Computed values

formula & space group & case & method & local moment on the solute [μB] & change in the total moment from the defect [μB] \\
\hline
cobalt metal & Fm$\bar{3}$m, #225 & Li on a lattice site & RPBE & 0.0 & -2.0 \\